First-principles data

NiFeB<sub>2</sub> in No. 38, +1.2% (001) biaxial strain
functional: DFT (PBE)
DOS within ~0.2 eV of E<sub>F</sub>: 0.391 states/eV per atom
avg. Fermi velocity v<sub>F</sub>: 3.433 10⁵ m/s
spin polarization around the Fermi energy: 11.33 %
maximum local spin moment: 1.219 μB
elastic strain energy: 3.221 meV/atom
mean in-plane stress σ<sub>∥</sub> (positive = tensile): 5.434 GPa

Ta<sub>2</sub>WN<sub>3</sub> in No. 187, keeping the WMo<sub>2</sub>N<sub>3</sub> lattice
functional: DFT (PBE)
DOS within ~0.2 eV of E<sub>F</sub>: 0.333 states/eV per atom